{"formula": "Cu5ZnSe", "sg": "P4/mmm", "xc": "HSE06", "frequency of the lowest Γ-point optical mode (negative values denote imaginary frequencies) [1/cm]": 97.24}
{"formula": "MgZn4Se3Te2", "sg": "Cm", "xc": "r2SCAN", "frequency of the lowest Γ-point optical mode (negative values denote imaginary frequencies) [1/cm]": 50.18, "average ε∞": 6.467, "n_avg (long-wavelength limit, mean over directions)": 2.543}
{"formula": "L12 PdCu₃", "xc": "optB88-vdW", "frequency of the lowest Γ-point optical mode (negative values denote imaginary frequencies) [1/cm]": 140.3}
{"formula": "Co4Al3Si", "sg": "P4/mmm", "xc": "HSE06", "remark": "doubtful", "frequency of the lowest Γ-point optical mode (negative values denote imaginary frequencies) [1/cm]": 119.1}
{"formula": "ordered Si₀.₅Ge₀.₂₅Sn₀.₂₅", "sg": "No. 8", "xc": "BEEF-vdW", "frequency of the lowest Γ-point optical mode (negative values denote imaginary frequencies) [1/cm]": 30.65}
{"formula": "K₂LiIrCl₆", "sg": "No. 87", "xc": "r2SCAN", "frequency of the lowest Γ-point optical mode (negative values denote imaginary frequencies) [1/cm]": -64.93, "average ε∞": 3.260, "n_avg (long-wavelength limit, mean over directions)": 1.806}
{"formula": "MgSnS₂", "sg": "No. 156", "xc": "PBEsol", "frequency of the lowest Γ-point optical mode (negative values denote imaginary frequencies) [1/cm]": 65.26, "average ε∞": 7.694, "n_avg (long-wavelength limit, mean over directions)": 2.774}
{"formula": "Sr₄ZrPb₃O₁₂", "sg": "No. 2", "case": "-0.8% biaxial strain parallel to (010)", "xc": "r2SCAN", "frequency of the lowest Γ-point optical mode (negative values denote imaginary frequencies) [1/cm]": 76.27, "average ε∞": 5.021, "n_avg (long-wavelength limit, mean over directions)": 2.241}
{"formula": "Hf₃NbRh₂", "sg": "No. 123", "xc": "PBEsol", "frequency of the lowest Γ-point optical mode (negative values denote imaginary frequencies) [1/cm]": 66.53}
{"formula": "ordered In₀.₅Al₀.₅P₀.₇₅As₀.₂₅", "sg": "No. 115", "case": "-1.5% [110] uniaxial strain", "xc": "PBEsol", "frequency of the lowest Γ-point optical mode (negative values denote imaginary frequencies) [1/cm]": 47.90}
{"formula": "Nb5Pd", "sg": "Cmmm", "case": "+1% biaxial strain in the (010) plane", "xc": "PBEsol", "frequency of the lowest Γ-point optical mode (negative values denote imaginary frequencies) [1/cm]": 107.2}
{"formula": "Ti₃Pt₂PdGa₂Al", "sg": "No. 38", "xc": "PBEsol", "frequency of the lowest Γ-point optical mode (negative values denote imaginary frequencies) [1/cm]": 85.05}
{"formula": "MoCo", "sg": "No. 51", "xc": "r2SCAN", "frequency of the lowest Γ-point optical mode (negative values denote imaginary frequencies) [1/cm]": 88.25}
{"formula": "SC16 GaAs", "case": "+1% [001] uniaxial strain", "xc": "GFN1-xTB (tight binding)", "frequency of the lowest Γ-point optical mode (negative values denote imaginary frequencies) [1/cm]": 52.05}
{"formula": "wurtzite-derived Mg₂PN₃", "case": "+1% biaxial strain parallel to (100)", "xc": "r2SCAN", "frequency of the lowest Γ-point optical mode (negative values denote imaginary frequencies) [1/cm]": 238.1, "lattice thermal conductivity at 300 K, averaged over x, y and z [W/mK]": 26.85, "Tr(κL)/3 at 300 K with zero isotopic mass variance [W/mK]": 27.52}
{"formula": "YZnPO", "sg": "No. 166", "case": "[11̄00]–[112̄0] shear strain: +2.25%", "xc": "HSE06", "frequency of the lowest Γ-point optical mode (negative values denote imaginary frequencies) [1/cm]": 91.01}
{"formula": "MgCuAl", "sg": "No. 74", "case": "5 GPa", "xc": "r2SCAN", "frequency of the lowest Γ-point optical mode (negative values denote imaginary frequencies) [1/cm]": 113.1}
{"formula": "LaPt₂AgSi₂", "sg": "No. 164", "xc": "MACE-MPA-0 (machine-learned potential)", "frequency of the lowest Γ-point optical mode (negative values denote imaginary frequencies) [1/cm]": 70.63}
{"formula": "RuNi3Al4", "sg": "Im-3m", "xc": "PET-OMat-S (machine-learned potential)", "frequency of the lowest Γ-point optical mode (negative values denote imaginary frequencies) [1/cm]": 111.9}
{"formula": "Ti3Ru", "sg": "Fm-3m", "xc": "MACE-MPA-0 (machine-learned potential)", "frequency of the lowest Γ-point optical mode (negative values denote imaginary frequencies) [1/cm]": 130.8}
{"formula": "Au₃Pd₂", "sg": "No. 71", "xc": "EAM (force field)", "frequency of the lowest Γ-point optical mode (negative values denote imaginary frequencies) [1/cm]": 47.27}
{"formula": "Pb₃MgS₂Se₂", "sg": "No. 160", "xc": "r2SCAN", "frequency of the lowest Γ-point optical mode (negative values denote imaginary frequencies) [1/cm]": 36.53}
{"formula": "L12 PtPd3", "sg": "Pm-3m", "xc": "HSE12s", "frequency of the lowest Γ-point optical mode (negative values denote imaginary frequencies) [1/cm]": 136.4}
{"formula": "ordered NbSi₀.₇₅Ge₀.₂₅Te", "sg": "No. 121", "xc": "r2SCAN+D3(BJ)", "frequency of the lowest Γ-point optical mode (negative values denote imaginary frequencies) [1/cm]": 75.11}
{"formula": "Tl3GaP4", "sg": "Pm", "xc": "SevenNet-0 (machine-learned potential)", "frequency of the lowest Γ-point optical mode (negative values denote imaginary frequencies) [1/cm]": 48.91}
{"formula": "LiAgSe", "sg": "No. 216", "xc": "LDA", "frequency of the lowest Γ-point optical mode (negative values denote imaginary frequencies) [1/cm]": 133.3}
{"formula": "TaNb₂Te₆H₃", "sg": "No. 8", "xc": "SevenNet-0+D3(BJ) (machine-learned potential)", "frequency of the lowest Γ-point optical mode (negative values denote imaginary frequencies) [1/cm]": 25.10}
{"formula": "HfTaGe", "sg": "No. 46", "xc": "MACE-MPA-0 (machine-learned potential)", "frequency of the lowest Γ-point optical mode (negative values denote imaginary frequencies) [1/cm]": 69.28}
{"formula": "LaScCu₂", "sg": "No. 123", "case": "using the LaScZn₂ cell parameters", "xc": "PBEsol", "frequency of the lowest Γ-point optical mode (negative values denote imaginary frequencies) [1/cm]": 61.65}
{"formula": "TaPt₂Cu", "sg": "No. 47", "xc": "PET-OMat-S (machine-learned potential)", "frequency of the lowest Γ-point optical mode (negative values denote imaginary frequencies) [1/cm]": 93.07}
{"formula": "InAl₃AsBi₃", "sg": "No. 38", "xc": "rev-vdW-DF2", "frequency of the lowest Γ-point optical mode (negative values denote imaginary frequencies) [1/cm]": 33.29}
{"formula": "PdGeSe₄", "sg": "No. 10", "xc": "r2SCAN+rVV10", "frequency of the lowest Γ-point optical mode (negative values denote imaginary frequencies) [1/cm]": 91.37}